At the DFT-PBE level, Cd5Zn3Te8 (Cm) shows an average electron effective mass of 0.06 mₑ.
According to PW91, BiSe (Fm-3m) has a computed band-gap energy of 0.00 eV.